DFT results

MoPt2-type VNi2(010) surface, slab thickness = 5.3 Å by r2SCAN meta-GGA (remark: doubtful) => WF 4.67 eV
L10 PdAu(110) surface, slab thickness = 6.0 Å by r2SCAN meta-GGA => WF 5.32 eV
Ta2WSi6, (001) film, about 13 Å thick ({0001} on the underlying hexagonal axes) by revPBE => WF 3.87 eV
tetragonal MnSi2(101) surface (I4/mcm, No. 140), slab thickness = 9.0 Å by PW91 (remark: doubtful) => WF 4.68 eV
tetragonal KNi2Se2(100) surface (I4/mmm, No. 139), slab thickness = 5.8 Å by DFT-LDA => WF 4.00 eV
tetragonal SrPd2Ge2(100) surface (I4/mmm, No. 139), slab thickness = 6.5 Å by r2SCAN meta-GGA => WF 3.66 eV
CrB-type VB (Cmcm), (001) surface, 5.9 Å film by r2SCAN meta-GGA => WF 3.99 eV
TaS2, ultrathin sheet by DFT (PBEsol) => WF 5.18 eV
eta-MgZn2 (P63/mmc), (10-10) surface, 13.4 Å film by r2SCAN meta-GGA => WF 3.98 eV
tetragonal SnGeTe2(110) surface (P4/mmm, No. 123), slab thickness = 15.3 Å by DFT (PBEsol) (remark: doubtful) => WF 4.04 eV
tetragonal LiFeP(100) surface (P4/nmm, No. 129), slab thickness = 3.7 Å by DFT (PBEsol) (remark: doubtful) => WF 4.03 eV
GeSSe, As on the Se site (As_Se) in a sheet, 1 in every 12 substituted by DFT-LDA (remark: doubtful) => WF 6.01 eV
Te-I(0001) surface, slab thickness = 4.0 Å by DFT (PBE) => WF 4.12 eV [observed: Te (P3121): work function 4.73 eV (approximate, photoelectric threshold)]
CrB, (001)-cut slab, thickness ≈ 7 Å by r2SCAN meta-GGA (remark: doubtful) => WF 4.56 eV
Ag2CuAl (P3m1), (11-20) surface, 5.7 Å film by DFT (PBE) => WF 4.17 eV
tetragonal VNbO4(100) surface (I-4m2, No. 119), slab thickness = 7.7 Å by DFT (PBEsol) => WF 4.41 eV